Computed values

Cd2Mg3HgZn2S8 (space group C2) by PET-OMAD-S (machine-learned potential) => speed of sound (shear waves, polycrystal) 2.207 km s⁻¹, Debye temperature ΘD from the average sound velocity 261.9 K
B2 Li2 S3 Se1 (space group No. 5) by MACE-MPA-0 (machine-learned potential) => speed of sound (shear waves, polycrystal) 3.504 km s⁻¹, Debye temperature ΘD from the average sound velocity 466.0 K
Ta6Mo2W3Co (space group Immm) by PET-OMat-S (machine-learned potential) => speed of sound (shear waves, polycrystal) 2.272 km s⁻¹, Debye temperature ΘD from the average sound velocity 297.7 K
Cd4 S1 Te4 Zn1 (space group No. 44) by DFT-PBEsol => speed of sound (shear waves, polycrystal) 1.680 km s⁻¹, Debye temperature ΘD from the average sound velocity 179.1 K
Mo-W-Pt-Cu compound Mo2WPt6Cu3 (space group No. 65) by PET-OMat-S (machine-learned potential) => speed of sound (shear waves, polycrystal) 2.381 km s⁻¹, Debye temperature ΘD from the average sound velocity 324.0 K
V-Ni-Al-Ga compound V2Ni8AlGa (space group No. 2) by PET-OMat-S (machine-learned potential) => speed of sound (shear waves, polycrystal) 2.925 km s⁻¹, Debye temperature ΘD from the average sound velocity 432.3 K
Cl6 In1 K1 Ti1 Tl1 (space group No. 146) by MACE-MPA-0 (machine-learned potential) => speed of sound (shear waves, polycrystal) 1.259 km s⁻¹, Debye temperature ΘD from the average sound velocity 134.6 K
Ti6Rh8NiPd (space group I4/mmm) by PET-OMat-S (machine-learned potential) => speed of sound (shear waves, polycrystal) 2.425 km s⁻¹, Debye temperature ΘD from the average sound velocity 332.6 K
Ag2 Ca1 La2 Sr1 Te6 (space group No. 6) by DFT-r2SCAN => speed of sound (shear waves, polycrystal) 1.833 km s⁻¹, Debye temperature ΘD from the average sound velocity 189.7 K
Al1 Na2 Sc1 Se3 Te1 (space group No. 12) by PET-OMat-S (machine-learned potential) => speed of sound (shear waves, polycrystal) 2.414 km s⁻¹, Debye temperature ΘD from the average sound velocity 275.4 K
La3YZn3Ga (space group R3m) by PET-OMat-S (machine-learned potential) => speed of sound (shear waves, polycrystal) 1.931 km s⁻¹, Debye temperature ΘD from the average sound velocity 217.2 K
CsAsH (space group C2/m) by DFT-PBEsol => speed of sound (shear waves, polycrystal) 1.244 km s⁻¹, Debye temperature ΘD from the average sound velocity 136.6 K
In2 La2 Se5 Te1 Zn2 (space group No. 6) by DFT-r2SCAN => speed of sound (shear waves, polycrystal) 1.639 km s⁻¹, Debye temperature ΘD from the average sound velocity 170.8 K
Fe2 Mn2 Ni6 Pd5 Pt1 (space group No. 69) by PET-OMat-S (machine-learned potential) => speed of sound (shear waves, polycrystal) 2.758 km s⁻¹, Debye temperature ΘD from the average sound velocity 388.6 K
Cd1 Hg1 Se3 Te1 Zn2 (space group No. 6) by Stillinger-Weber (force field) => speed of sound (shear waves, polycrystal) 2.033 km s⁻¹, Debye temperature ΘD from the average sound velocity 227.0 K
Cd2 S1 Se2 Te1 Zn2 (space group No. 38) by Stillinger-Weber (force field) => speed of sound (shear waves, polycrystal) 2.426 km s⁻¹, Debye temperature ΘD from the average sound velocity 272.5 K